Simulation summary

| Formula | Symmetry | Case | Functional | Formation energy [eV per atom] |
|---|---|---|---|---|
| Sr2Mn2P2NH | Cmcm | - | DFT-r2SCAN | -0.9 |
| lead manganite | R$\bar{3}$c | - | r2SCAN+U+rVV10 | -1.6 |
| Fr2PtSb2 | Cmcm | - | DFT-r2SCAN | -0.6 |
| Cr$_{8}$B | I4/mmm | - | DFT-r2SCAN | 0.2 |
| Ba2Fe3PdAs4 | P42/mcm | - | DFT-r2SCAN | -0.7 |
| ZrNbAl | Cm | no spin | DFT-r2SCAN | -0.4 |
| LaYTiO5 | P21/c | - | DFT-r2SCAN | -3.7 |
| BaLa$_{5}$Ga$_{3}$ | P4bm | - | DFT-r2SCAN | -0.5 |